Computed values

According to DFT (r2SCAN), orthorhombic Ba₃AgAu₃ (Imm2) has a width of the hyperbolic frequency range of 0.00 eV and a mean imaginary dielectric constant ε₂ due to interband transitions at wavelengths of 800 to 2500 nm of 21.
At the DFT (r2SCAN) level, rhombohedral Rh₁₀BP₄ (R-3m) shows a 4d orbital population per Rh atom (occupied states) of 8.2, an occupied Rh 4d band centre relative to EF of -2.92 eV, a 2p orbital population per B atom (occupied states) of 2.4, an occupied B 2p band centre relative to EF of -4.17 eV, a 3p orbital population per P atom (occupied states) of 3.3 and an occupied P 3p band centre relative to EF of -5.79 eV.
At the DFT (r2SCAN) level, tetragonal Ba₅AgGa₂ (I4/mcm) shows a width of the hyperbolic frequency range of 0.00 eV and a mean imaginary dielectric constant ε₂ due to interband transitions at wavelengths of 800 to 2500 nm of 27.
According to r2SCAN+U, triclinic Mn₇W(PO₄)₁₂ (P1) has an average Bader volume of Mn of 6.5 Å³, an average Bader volume of W of 8.3 Å³, an average Bader volume of P of 2.8 Å³ and an average Bader volume of O of 14.5 Å³.
According to r2SCAN+rVV10, Ba2InGaS5 (Cmc21) has an effective electron mass in the a direction of 0.22 m₀, an effective electron mass in the c direction of 1.3 m₀ and a conduction-band effective mass along b of 10 m₀.
At the DFT (r2SCAN) level, orthorhombic NdMn₆Sn₆ (Immm) (remark: 4f levels left out) shows a calculated energy band gap of 0.0 eV.
According to DFT (r2SCAN), monoclinic Ba₃InGa₃ (C2/m) has an ωp of 1.52 eV, an rms band velocity at the Fermi level of 2.25 ×10⁵ m/s, a ρλ of 52.9 ×10⁻¹⁶ Ω m², an ωp,min of 1.42 eV, an ωp,max of 1.58 eV and a ρ × λ (best axis) of 48.7 ×10⁻¹⁶ Ω m².
At the DFT (r2SCAN) level, tetragonal Zr₅Co₄Zn (P4/mmm) shows a Zr 4d partial density of states at the Fermi level per eV per Zr atom of 0.58, a Co 3d partial density of states at the Fermi level per eV per Co atom of 0.17 and a Zn 3d partial density of states at the Fermi level per eV per Zn atom of 0.010.
According to DFT (r2SCAN), tetragonal ordered Hf₀.₅Zr₀.₅Cu (P4/mmm) has an imaginary part of the interband dielectric function at 0.5 eV of 51, an imaginary part of the interband dielectric function at 0.75 eV of 51, an imaginary part of the interband dielectric function at 1 eV of 42, an imaginary part of the interband dielectric function at 1.25 eV of 29, an imaginary part of the interband dielectric function at 1.5 eV of 19 and an imaginary part of the interband dielectric function at 2 eV of 14.
At the DFT (r2SCAN) level, tetragonal Mg₂TiZn₃ (P4/mmm) shows an average volume per atom of 16 Å³ per atom.
At the DFT (r2SCAN) level, tetragonal MgPd₉In₂ (P4/mmm) shows an imaginary part of the interband dielectric function at 0.5 eV of 85, an imaginary part of the interband dielectric function at 0.75 eV of 43, an imaginary part of the interband dielectric function at 1 eV of 26, an imaginary part of the interband dielectric function at 1.25 eV of 19, an imaginary part of the interband dielectric function at 1.5 eV of 24 and an imaginary part of the interband dielectric function at 2 eV of 25.
At the DFT (r2SCAN) level, Ru-99 Moessbauer spectrometry of tetragonal Y₂CoRu₃Si₄ (P-4m2) shows a mean isomer shift δ with respect to metallic ruthenium of -0.24 mm/s.
According to DFT (r2SCAN), LiMgPdSn-type MnCoNiGa has an ωp of 5.68 eV, an rms band velocity at the Fermi level of 7.80 ×10⁵ m/s, a ρλ of 12.4 ×10⁻¹⁶ Ω m² and a spin polarization of the current of 95 %.
At the DFT (r2SCAN) level, tetragonal HfMoSn₄ (I4/mcm) shows a Mo quadrupolar coupling constant CQ (absolute value) of 1.47 MHz, a highest ν_NQR(Mo) of 0.442 MHz, a Vzz at the Sn nucleus of -18.0 ×10²¹ V/m² and an asymmetry parameter η of the Sn EFG tensor of 0.35.
At the DFT (r2SCAN) level, trigonal MgPtAsO₆ (P-31c) shows a modulus of the Pt atomic spin moment with SO coupling of 0.18 μB and a net μ_spin (SOC) of 0.85 μB per formula unit.
According to DFT (r2SCAN), PdSnTe (Pca21) has an imaginary part of the interband dielectric function at 3 eV of 19 and an imaginary part of the interband dielectric function at 5 eV of 6.4.
According to DFT (r2SCAN), ScCr2S4 (Imma) has a 3d orbital population per Sc atom (occupied states) of 1.7, a 3d orbital population per Cr atom (occupied states) of 4.7, an occupied Cr 3d band centre relative to EF of -2.85 eV, a 3p orbital population per S atom (occupied states) of 4.8 and an occupied S 3p band centre relative to EF of -4.09 eV.
At the DFT (r2SCAN) level, Hf₃SnC₂ MAX phase shows an average volume per atom of 16 Å³ per atom.
According to r2SCAN+rVV10, orthorhombic PdPS (palladium phosphide sulfide) (Pbcn) has a CBM effective mass of 0.81 m₀.
According to DFT (r2SCAN), tetragonal Ca₂ScPd₄Ga₃ (P-4m2) has an average volume per atom of 19 Å³ per atom.
At the r2SCAN+rVV10 level, BaGa2Se2S2 (Cccm) shows a mean atoms-in-molecules (AIM) charge on Ba of 1.53 e, a mean atoms-in-molecules (AIM) charge on Ga of 1.20 e, a mean atoms-in-molecules (AIM) charge on Se of -0.92 e and a mean atoms-in-molecules (AIM) charge on S of -1.04 e.
At the DFT (r2SCAN) level, TaNi4Au (F-43m) shows a wavelength of the reflectance dip of 520 nm and a reflectance at the dip of 51 %.
According to DFT (r2SCAN), LaGa2Al3 (C2/m) has an imaginary part of the interband dielectric function at 3 eV of 19 and an imaginary part of the interband dielectric function at 5 eV of 6.7.
At the DFT (r2SCAN) level, orthorhombic Ca₃Ni₃Ga (Cmcm) shows a L* (CIELAB colour) of 78, a CIELAB a* (+ red, − green) of 2, a b* of 1 and a chroma C* of 2.
At the DFT (r2SCAN) level, rhombohedral LiScSe₂ (R-3m) shows an energy above the convex hull of 0.0 meV per atom, a crystal binding energy relative to isolated atoms of 4.50 eV/atom and a density of 4.22 g/cm³.
At the DFT (r2SCAN) level, tetragonal Zr₂NiRu (P4/mmm) shows a wavelength of the reflectance dip of 440 nm and a reflectance at the dip of 43 %.
According to r2SCAN+rVV10, monoclinic SbNH₃F₆ (C2/c) has a Vzz at the N nucleus of 8.55 ×10²¹ V/m², an asymmetry parameter η of the N EFG tensor of 0.02, a N quadrupolar coupling constant CQ (absolute value) of 4.23 MHz and a highest ν_NQR(N) of 3.19 MHz.
At the r2SCAN+rVV10 level, Y4AuTe2Se (P2/m) shows an imaginary part of the interband dielectric function at 0.5 eV of 34, an imaginary part of the interband dielectric function at 0.75 eV of 28, an imaginary part of the interband dielectric function at 1 eV of 19, an imaginary part of the interband dielectric function at 1.25 eV of 12, an imaginary part of the interband dielectric function at 1.5 eV of 9.7 and an imaginary part of the interband dielectric function at 2 eV of 7.1.
At the GW (G0W0 from r2SCAN) level, antifluorite dilithium telluride shows a calculated energy band gap of 4.2 eV.
At the DFT (r2SCAN) level, monoclinic La₂AgF₈ (C2/m) shows a net magnetic moment μ of 0.0 Bohr magnetons per atom.
At the DFT (r2SCAN) level, orthorhombic Y₂RuB₁₀ (Pbam) (remark: metallic, and in good metals electrons carry most of the heat) shows a ratio of bulk to shear moduli (K/G) of 1.69, a P-wave velocity VP of 8.34 km/s, a transverse acoustic velocity of 4.80 km/s, a Debye velocity of 5.33 km/s, a Debye characteristic temperature of 729 K and a minimum lattice thermal conductivity of 2.1 W/(m·K).
According to DFT (r2SCAN), monoclinic PtCu₆Zn₂ (C2/m) has a Vzz at the Zn nucleus of 2.23 ×10²¹ V/m², an asymmetry parameter η of the Zn EFG tensor of 0.11, a Zn quadrupolar coupling constant CQ (absolute value) of 6.58 MHz and a highest ν_NQR(Zn) of 1.97 MHz.